Calculated properties

Compound	Space group	Functional	Result
Hf3ZrPt2	P4mm	r²SCAN	density of states at the Fermi energy including spin-orbit interaction 0.47 per eV per atom; cohesive energy including spin-orbit coupling 6.44 eV per atom
YAu2Ga2	I4/mmm	r²SCAN	density of states at the Fermi energy including spin-orbit interaction 0.45 per eV per atom
Sc2SbSe	Pmma	r²SCAN	density of states at the Fermi energy including spin-orbit interaction 0.45 per eV per atom
La8Rh2IrPt	P2/m	r²SCAN	density of states at the Fermi energy including spin-orbit interaction 0.92 per eV per atom; cohesive energy including spin-orbit coupling 5.06 eV per atom
YIrAl11	C2/m	r²SCAN	density of states at the Fermi energy including spin-orbit interaction 0.39 per eV per atom; cohesive energy including spin-orbit coupling 4.15 eV per atom
La3IrIn	Cm	r²SCAN	density of states at the Fermi energy including spin-orbit interaction 0.74 per eV per atom
SrSn	Pnma	r²SCAN	density of states at the Fermi energy including spin-orbit interaction 0.32 per eV per atom
Ag7Au3In2	Cmmm	r²SCAN	density of states at the Fermi energy including spin-orbit interaction 0.27 per eV per atom
Hg	R-3m	r²SCAN	density of states at the Fermi energy including spin-orbit interaction 0.30 per eV per atom
HfZr6In5	P2/m	r²SCAN	density of states at the Fermi energy including spin-orbit interaction 0.81 per eV per atom
Y10PtAl3	P63/mmc	r²SCAN	density of states at the Fermi energy including spin-orbit interaction 0.78 per eV per atom; cohesive energy including spin-orbit coupling 4.49 eV per atom
La2PtSn3	Pmm2	r²SCAN	density of states at the Fermi energy including spin-orbit interaction 0.46 per eV per atom
Ba2Au3Ga4Sb	P-4m2	r²SCAN	density of states at the Fermi energy including spin-orbit interaction 0.35 per eV per atom
YbMgGa4	P-6m2	r²SCAN	density of states at the Fermi energy including spin-orbit interaction 0.27 per eV per atom
Ta4NiGe	P4/mcc	r²SCAN	density of states at the Fermi energy including spin-orbit interaction 0.60 per eV per atom
RbHf2Se4	C2/m	r2SCAN+rVV10	density of states at the Fermi energy including spin-orbit interaction 0.34 per eV per atom
AuGeS	Amm2	r²SCAN	density of states at the Fermi energy including spin-orbit interaction 0.36 per eV per atom
Mg3IrAg	Cmcm	r²SCAN	density of states at the Fermi energy including spin-orbit interaction 0.34 per eV per atom
Nb4SnSiC2	P-6m2	r²SCAN	density of states at the Fermi energy including spin-orbit interaction 0.50 per eV per atom
Mg4AuSn	R-3m	r²SCAN	density of states at the Fermi energy including spin-orbit interaction 0.37 per eV per atom
La6Te3SeS2	C2/m	r2SCAN+rVV10	density of states at the Fermi energy including spin-orbit interaction 0.34 per eV per atom
LaPt2Si2	P21/c	r²SCAN	density of states at the Fermi energy including spin-orbit interaction 0.37 per eV per atom; cohesive energy including spin-orbit coupling 5.87 eV per atom
Pt2SnGe	Pmmn	r²SCAN	density of states at the Fermi energy including spin-orbit interaction 0.34 per eV per atom
Ti4Te5S	C2/m	r²SCAN	density of states at the Fermi energy including spin-orbit interaction 0.41 per eV per atom